We ran DFT-PBEsol on a Zn(In) center in chalcopyrite silver indium diselenide (I-42d, No. 122) (substituted fraction x = 1/8) and found that its theoretical occupied-unoccupied gap is 0.000 eV.